First-principles data

Task: estimate the PET-OMat-S (machine-learned potential) result for orthorhombic ordered Hg0.75Zn0.25Te [Amm2, orthorhombic] (P = 2 GPa) (remark: without LO-TO splitting).
Answer: highest zone-center phonon 165 cm⁻¹

Task: estimate the DFT-HSE06 result for hexagonal Al3Ag2Sc [P6/mmm, hexagonal] (using the ScCu2Al3 cell parameters).
Answer: theoretical band gap 0.00 eV

Task: estimate the DFT-HSE06 result for rhombohedral ordered Cd0.8Zn0.2S0.8Se0.2 [R3m, rhombohedral] (ε_biax = +1.2% in the (0001) plane).
Answer: theoretical smallest direct gap 2.079 eV

Task: estimate the PET-MAD-S 1.6 (machine-learned potential) result for monoclinic Al3GaN3P [Cm, monoclinic].
Answer: formation energy -0.93 eV per atom